Computed values

Calculations on Ba2CaSb2 [I-42d] with r2SCAN+rVV10 yield an average volume per atom of 39.7 Å³/atom.

With HSE, we obtain for Ca2Ta2O7 [Fd-3m] a theoretical E_gap of 3.79 eV.

With anisotropic Eliashberg theory in r2SCAN, we obtain for monoclinic Ra4PdPt4Cd [C2/m] an anisotropic Eliashberg Tc (r2SCAN) of 0.0 K.

Calculations on orthorhombic perovskite scandium aluminate with HSE yield a theoretical E_gap of 6.57 eV.